Crystal, Space group, Theory, Mean Y Bader volume [Å³], Mean Fe Bader volume [Å³], Mean Ru Bader volume [Å³], Mean O Bader volume [Å³]
RuFeY2O7, "Imma, #74", r²SCAN+U, 12.1, 7.7, 10.0, 12.6